First-principles data

[HSE] 3H-decorated Si vacancy near the Si3N4/Si(001) interface, 1.2 Å into the Si from interface 1 (remark: one site in one model; the defect moves or rebonds away from this site; includes a wider rearrangement of the stack; a nearby site is lower; a lower state of another sort isn't counted; its depth differs with its charge; not checked against measurements): binding energy (positive if bound) relative to 3 free H atoms (charge +1 before and after) = 9.91 eV
[r²SCAN] a Ga vacancy with added 3 H near the interface of Al2O3 on GaN(0001), 0.8 Å into the GaN from interface 1, the Ga face, (0001), of GaN against Al2O3 (remark: one site in one model; includes a wider rearrangement of the stack; not checked against measurements): binding energy (positive if bound) relative to 3 free H atoms (Fermi level at the CBM of GaN) = 10.41 eV
[HSE] a Ga vacancy with added 3 H near the interface of SiO2 on the polar faces of GaN, 3.3 Å into the GaN from interface 1, the Ga face, (0001), of GaN against SiO2 (remark: one site in one model; the defect moves or rebonds away from this site; not checked against measurements): binding energy (positive if bound) relative to 3 free H atoms (Fermi level at the VBM of GaN) = 11.97 eV
[HISS] vacant Ga site holding 3 added H near the interface between amorphous Al2O3 and the amorphous InGaZnO4 beneath it, 2.2 Å into the amorphous InGaZnO4 from interface 1 (remark: one site in one model; an unsure charge correction; the passivant doesn't stay bonded at the defect; the defect moves or rebonds away from this site; its depth differs with its charge; not checked against measurements): binding energy (positive if bound) relative to 3 free H atoms (Fermi level at the CBM of amorphous InGaZnO4) = 9.81 eV